First-principles data

With HSE06, we obtain for Cu11Sb3 (Pm) an electronic density of states near the Fermi level (within about 0.4 eV) of 0.180 states/eV per atom.
Calculations on Ba2HfOS3 (Immm) with HSE06 yield a lattice parameter a of 4.130 angstrom, a lattice constant b of 5.039 angstrom, a c lattice constant of 16.25 angstrom, a ρ of 5.551 g cm⁻³, an average nearest-neighbor distance ⟨dNN⟩ of 2.592 angstrom and a shortest nearest-neighbor distance of 2.065 angstrom.
Calculations on an iron atom occupying a zinc lattice site (Fe_Zn) in Zn2InPN4 (Pmn21) (1/8 substitution) with PBEsol yield a total spin moment per cell of 4.031 μB and a maximum atom-resolved spin moment of 3.118 μB.
Calculations on ZrPd3Hg4 (I4/mmm) with PBEsol yield an E_form of -0.12 eV atom⁻¹.
With r2SCAN, we obtain for a chromium atom occupying a gallium lattice site (Cr_Ga) in alpha-gallium sesquioxide (R-3c) (1/16 substitution) a calculated largest spacing between adjacent energy levels near the Fermi level of 2.434 eV and a calculated ε(lowest unoccupied) − ε(highest occupied) of 2.434 eV. In the lab, undoped Ga2O3 (α, corundum, R-3c) shows a band gap of 5.1 eV.
With MACE-MPA-0 (machine-learned potential), we obtain for Hf2AsP (R-3m) an E_form of -1.11 eV atom⁻¹.
With r2SCAN, we obtain for neutral sulfur on the phosphorus site (S_P) in Y6SnP2S3 (P-1) (simulation box of 36 atoms) an electronic density of states near the Fermi level (within about 0.4 eV) of 0.309 states/eV per atom.
With r2SCAN+rVV10, we obtain for Sc substituting for Ca in CaPdF4 (I4/mcm) (1 in 4) a substitution energy E_sub of -0.49 eV.